First-principles data

## Zn3AsPO8 (space group No. 1)
r2SCAN+D3(BJ) results
mean atomic volume: 11.4 Å^3/atom

## NiTiSi2, thin film exposing the (100) face, film thickness ~11 Å, plane indexed on the ordered lattice, Hf replacing the outermost Ti atoms
rev-vdW-DF2 results
DOS within ~0.2 eV of EF: 0.685 states/eV per atom

## wolframite-type indium orthovanadate (space group No. 13), point defect Sb_In, site fraction 1/4
r2SCAN+rVV10 results
calculated electronic gap between occupied and empty levels: 0.262 eV

## VTe5, point defect Br_Te (6-fold site) in a sheet, site fraction 1/30
GGA-PBEsol results
DOS within ~0.4 eV of EF: 0.424 states/eV per atom
spin polarisation of the electronic states near the Fermi level: 42.30 %
total magnetization of the cell: 5.918 μ_B
largest on-site spin moment: 1.195 μ_B

## NiCuAl3 (space group R3m), neutral Cu-on-Ni antisite, 35-atom cell, from the pure elements
r²SCAN results
energy of formation: 0.60 eV

## Au4Sn3 (space group I-43d), Sb substituting for Sn, 1 in 12
PBEsol+D3(BJ) results
remark: doubtful: it includes the strain energy of another functional's geometry
substitution energy E_sub: 0.47 eV

## NaH3Co2Mo2O10 (space group No. 12), point defect F_O (next to 1 Mo), site fraction 1/20
HSEsol results
calculated largest Eg near the Fermi energy: 2.409 eV
calculated electronic gap between occupied and empty levels: 2.409 eV
total magnetization of the cell: 11 μ_B
largest on-site spin moment: 2.682 μ_B

## Al2Ge2O7 (space group No. 14), (010) face, 4.8 Å slab
HSE results
CBM depth below vacuum: 3.90 eV